DFT results

[DFT-LDA] wurtzite-structure GaN containing 16.7 at.% magnesium and 16.7 at.% titanium relative to total cations, stress-free, one quasi-random Ga32Mg8Ti8N48 cell (remark: not checked against measurements): electromechanical coupling coefficient k_t² = 4.3 %
[DFT-LDA] wurtzite-structure AlN containing 8.33 at.% magnesium and 8.33 at.% titanium relative to total cations, (0001) film at +3% biaxial strain, one quasi-random Al40Mg4Ti4N48 cell (remark: the same calculation in r2SCAN+rVV10 missed its lab check): electromechanical coupling coefficient k_t² = 28.5 %
[r2SCAN+rVV10] wurtzite GaN alloyed with Sc at 8.33% of the cation sites, (0001) film at -2% biaxial strain, one quasi-random Ga44Sc4N48 cell (remark: not checked against measurements): electromechanical coupling coefficient k_t² = 1.1 %
[GGA-PBEsol] wurtzite ZnO with Mg on 50% of the cation sites, (0001) film at 0% biaxial strain, one quasi-random Zn24Mg24O48 cell (remark: not checked against measurements): electromechanical coupling coefficient k_t² = 14.4 %
[r2SCAN+rVV10] wurtzite Al0.67Sc0.33N with B on 4.17% of the cation sites, stress-free, one quasi-random Al30Sc16B2N48 cell (remark: this method missed its lab check): electromechanical coupling coefficient k_t² = 23.0 %
[r²SCAN] Zr-doped wurtzite AlN with Zr on 6.25% of cation sites and charge-compensating vacancies on 2.08% of cation sites, stress-free, one quasi-random Al44Zr3N48 cell (remark: the same calculation in r2SCAN+rVV10 missed its lab check): electromechanical coupling coefficient k_t² = 11.4 %
[r²SCAN] wurtzite-type GaN containing 2.08 at.% substitutional arsenic on an anion basis, stress-free, Ga48N47As cell (remark: not checked against measurements): electromechanical coupling coefficient k_t² = 1.2 %
[DFT-LDA] wz-Zn0.67Mg0.33O with 6.25% of the O sites vacant and no compensating defects, stress-free, one quasi-random Zn32Mg16O45 cell (remark: not checked against measurements): electromechanical coupling coefficient k_t² = 11.3 %